We ran r2SCAN+rVV10 on amorphous Hf79Ti21 oxide (remark: a learned potential made the glass) and found that its average Born effective charge of Hf is 5.12 e, its average Born effective charge of O is -2.53 e and its average Born effective charge of Ti is 4.82 e.
When amorphous As-Te-S-Se (26 at.% Te, 24 at.% S and 20 at.% Se, balance As) is calculated with r2SCAN+rVV10 (remark: a learned potential made the glass), the average Born effective charge of As is 1.92 e, the average Born effective charge of S is -1.53 e, the average Born effective charge of Se is -1.17 e and the average Born effective charge of Te is 0.15 e.